Computed values

1. reaction Ru(cymene)(chd)(g) + 8 N2H4(g) → Ru(s) + 16 HCN(g) + 19 H2(g), chd: 1,3-cyclohexadiene, cymene: p-cymene: RPBE//rev-vdW-DF2 (remark: this method missed its lab check, putting depositions too far uphill) reaction energy (electronic) 16.77 eV, Gibbs free energy change at 200 °C for gaseous reactants and products each at 1 bar -6.05 eV, Gibbs free energy change at 300 °C for gaseous reactants and products each at 1 bar -9.71 eV, Gibbs free energy change at 400 °C for gaseous reactants and products each at 1 bar -13.43 eV
2. conversion of one MoCl$_4$(g) with 4 BH$_3$(g) to Mo(s), releasing 4 BH$_2$Cl(g) and 2 H$_2$(g): optB88-vdW//rev-vdW-DF2 (remark: this method missed its lab check, putting depositions too far uphill) reaction energy (electronic) -3.02 eV, Gibbs free energy change at 200 °C for gaseous reactants and products each at 1 bar -3.58 eV, Gibbs free energy change at 300 °C for gaseous reactants and products each at 1 bar -3.68 eV, Gibbs free energy change at 400 °C for gaseous reactants and products each at 1 bar -3.78 eV
3. the reaction Rh(C2H4)2(acac)(g) + 3 (CH3)2NNH2(g) → Rh(s) + 3 CH3NCH2(g) + 2 C2H4(g) + 3 HCN(g) + 2 CO(g) + 13/2 H2(g), acac: acetylacetonate: rev-vdW-DF2 (remark: this method missed its lab check, putting depositions too far uphill) reaction energy (electronic) 8.90 eV, Gibbs free energy change at 200 °C for gaseous reactants and products each at 1 bar -1.81 eV, Gibbs free energy change at 300 °C for gaseous reactants and products each at 1 bar -3.62 eV, Gibbs free energy change at 400 °C for gaseous reactants and products each at 1 bar -5.45 eV
4. deposition of MoSi$_2$(s) from Mo(PF$_3$)$_6$(g) and 2 SiH$_4$(g), releasing 6 PF$_3$(g) and 4 H$_2$(g): RPBE//rev-vdW-DF2 (remark: this method missed its lab check, putting depositions too far uphill) reaction energy (electronic) 0.45 eV, Gibbs free energy change at 200 °C for gaseous reactants and products each at 1 bar -4.94 eV, Gibbs free energy change at 300 °C for gaseous reactants and products each at 1 bar -5.95 eV, Gibbs free energy change at 400 °C for gaseous reactants and products each at 1 bar -6.95 eV
5. the reaction Ir(EtCp)(CO)2(g) + 1/2 O3(g) → Ir(s) + cyclo[C(CHCH3)CHCHCHCH](g) + 2 CO(g) + 1/2 O2(g) + 1/2 H2O(g): rev-vdW-DF2 (remark: this method missed its lab check, putting depositions too far uphill) reaction energy (electronic) 0.50 eV, Gibbs free energy change at 200 °C for gaseous reactants and products each at 1 bar -1.49 eV, Gibbs free energy change at 300 °C for gaseous reactants and products each at 1 bar -1.87 eV, Gibbs free energy change at 400 °C for gaseous reactants and products each at 1 bar -2.24 eV